Computed values

[B3LYP-D4/C-PCM] second intermediate in Mo–O bond cleavage of MoO2(OH)-OMoO2OH (MoO3 cluster model) by H3PO4 in water, 4 further explicit waters, etchant at 1 mol/L, a path on which the metal first binds the new group; at this point: with the bond whole and a new group other than water on the metal: Mo–O(leaving group) distance = 2.341 Å